formula & space group & theory & second-order elastic constant C44 [GPa] & Poisson's ratio from the Hill-averaged bulk and shear moduli & longitudinal sound speed in the polycrystalline material [km/s] & polycrystalline transverse sound velocity [km/s] & Debye temperature from elastic wave velocities [K] \\
\hline
tetragonal BaSrSi & P42/mmc & PET-OMat-S (machine-learned potential) & 6.79 & 0.284 & 3.381 & 1.856 & 179.9 \\